When the (100) facet of TiTa₈ (I4/mmm) (9.8 Å film) is calculated with PET-OMat-S (machine-learned potential), the γ_surf is 2.44 J m-2.

We ran LDA on the (112̄0) facet of Ba₂PtNi (R3m) (8.6 Å film) (remark: doubtful: it includes the strain energy of another functional's geometry) and found that its γ_surf is 0.94 J m-2.

When the (100) facet of RuIr₄ (I4/m) (15.1 Å film) is calculated with LDA (VWN) (remark: doubtful: it includes the strain energy of another functional's geometry), the γ_surf is 3.92 J m-2.

When the (100) surface of LaIrPdGa2 (P4/nmm) (8.5 Å film) is calculated with r2SCAN+SOC, the γ_surf is 1.19 J m-2.

When the (112̄0) facet of Ag₃Al (P6̄m2) (5.8 Å film) is calculated with EAM (force field), the γ_surf is 1.09 J m-2.

When the (112̄0) facet of Y₂ZnGa₃ (P3m1) (6.5 Å film) is calculated with PBEsol, the γ_surf is 1.37 J m-2.

When the (010) facet of BiTeS (C2/m) (8.5 Å film) is calculated with PBEsol, the γ_surf is 0.37 J m-2.

We ran PBEsol on the (11-20) surface of K4HgP2 (R-3m) (11.2 Å film) and found that its γ_surf is 0.30 J m-2.

We ran BEEF-vdW on the (112̄0) facet of MgYAu₄Zn₂ (R3̄m) (4.5 Å film) (remark: doubtful: it includes the strain energy of another functional's geometry) and found that its γ_surf is 0.81 J m-2.

When the (10-10) surface of Hf2Fe3Sn (P63/mmc) (13.1 Å film) is calculated with PBEsol, the γ_surf is 2.66 J m-2.

We ran HSE06 on the (100) surface of CdZn2O3 (I-4m2) (6.6 Å film) and found that its γ_surf is 0.89 J m-2.

We ran SCAN+rVV10 on the (112̄0) facet of SrSbAsO₆ (P312) (10.2 Å film) (remark: doubtful: it includes the strain energy of another functional's geometry) and found that its γ_surf is 1.27 J m-2.

When the (100) facet of Ti₃SnC (P4/mbm) (5.9 Å film) is calculated with PBEsol, the γ_surf is 2.33 J m-2.

When the (100) surface of YGa4 (Imma) (8.8 Å film) is calculated with rMS-RPBEl (remark: doubtful: it includes the strain energy of another functional's geometry), the γ_surf is 0.88 J m-2.

When the (010) facet of AgSnCrSe₃ (Cmcm) (7.2 Å film) is calculated with PBEsol, the γ_surf is 0.28 J m-2.

When the (001) facet of CoNi₄ (I4/m) (5.2 Å film) is calculated with PET-OMat-S (machine-learned potential), the γ_surf is 2.50 J m-2.

When the (110) facet of Nb₃Au₂ (I4/mmm) (7.2 Å film) is calculated with r2SCAN, the γ_surf is 1.83 J m-2.

We ran PBEsol on the (100) surface of Fe5Co3 (I4/mmm) (7.9 Å film) and found that its γ_surf is 2.79 J m-2.

We ran HISS on the (101̄0) facet of Zr₃Ti₃Ge₂Si (P6̄2m) (6.1 Å film) (remark: doubtful: it includes the strain energy of another functional's geometry) and found that its γ_surf is 2.44 J m-2.

We ran PBEsol on the (101̄0) facet of La₂RhAs₂ (P6₃/mmc) (11.0 Å film) and found that its γ_surf is 1.29 J m-2.

When the (100) facet of CaCuAl (I4/mmm) (6.5 Å film) is calculated with r2SCAN (remark: doubtful: it includes the strain energy of another functional's geometry), the γ_surf is 0.97 J m-2.

When the (001) facet of ZrCoSi (Pnma) (14.1 Å film) is calculated with r2SCAN+SOC (remark: doubtful: it includes the strain energy of another functional's geometry), the γ_surf is 2.68 J m-2.

When the (100) facet of Ag₂GaAl₆ (C2/m) (12.7 Å film) is calculated with HSE06 (remark: doubtful: it includes the strain energy of another functional's geometry), the γ_surf is 1.02 J m-2.

We ran HISS+SOC on the (110) facet of ordered PbS₀.₅Se₀.₅ (I4₁/amd) (8.5 Å film) (remark: doubtful: it includes the strain energy of another functional's geometry) and found that its γ_surf is 0.19 J m-2.